First-principles data

compound	system	theory	remark	log10 k_f(200 °C) in s⁻¹	log10 k_f(300 °C) in s⁻¹	log10 k_f(400 °C) in s⁻¹
the reaction Mo(CH2CHCH2)4* → Mo(CH2CHCH2)3(CH2CHCH)* + H* on Mo(110) precovered with 2.9 CH2CHCH2 per nm²	1.75 nm² cell	harmonic transition-state theory on r2SCAN+rVV10//rev-vdW-DF2	the same calculation in rev-vdW-DF2 missed its lab check on clean surfaces' barriers; the layer rearranges into a higher form than its reference, and a lower one may exist; the search may have missed a lower arrangement of the layer; a lower path may have been missed; may be too fast, as any rise to the separated fragments isn't counted	6.9	8.1	8.9
dissociation of adsorbed Al(CH₃)₂Cl into adsorbed Al(CH₃)Cl and CH₃ on Al-terminated Al₃Ta(110) with 17.9 preadsorbed Ta atoms per nm²	in-plane cell area 1.4 nm²	harmonic transition-state theory on optB88-vdW//rev-vdW-DF2	the same calculation in rev-vdW-DF2 missed its lab check on clean surfaces' barriers; a bond is so stretched that an adsorbate may be little more than its pieces; an adsorbed state may be short-lived; it may split as it lands; no saddle, as the path falls straight to the products; may be too fast, as any rise to the separated fragments isn't counted; further bonds break past the saddle	12.2	12.3	12.3